DFT results

freestanding (111)-oriented Hf<sub>0.5</sub>Zr<sub>0.5</sub>O<sub>2</sub> thin film 5 cation layers thick, cut from the ferroelectric orthorhombic Pca2_1 phase, polar axis along c, alternating Hf and Zr planes, 2 H<sub>2</sub>O adsorbed per 45 Å² surface cell on each side
functional: LDA on r2SCAN+rVV10 geometries
remark: the same calculation in r2SCAN+rVV10 missed its lab check; includes the effect of the field from its faces' net charge
reaction energy per H<sub>2</sub>O taken up by the bare film (negative if exothermic): -1.823 eV

a free-standing (011) film of 8 cation layers cut from polar orthorhombic (Pca21) ZrO2, polar axis c, 1×2 cell, with 1 × (O²⁻ added on the positive face and O²⁻ taken off on the negative face) per 76 Å² cell
functional: PBEsol on r2SCAN+rVV10 geometries
remark: not checked against measurements; rough, as the bare film leaves this phase
reaction energy per pair of charges placed on the surfaces, relative to the clean slab (negative if favourable): 2.535 eV

a free-standing (100) film of 8 cation layers cut from tetragonal (P42/nmc) HfO2, indexed on a 3.6 × 3.6 × 5.2 Å cell, with 5 H2O taken up on each face per 37 Å² cell
functional: PBEsol on r2SCAN+rVV10 geometries
remark: the same calculation in r2SCAN+rVV10 missed its lab check; it may have no barrier to the lower form; rough, as the bare film leaves this phase; only metastable
reaction energy per H<sub>2</sub>O taken up by the bare film (negative if exothermic): -0.989 eV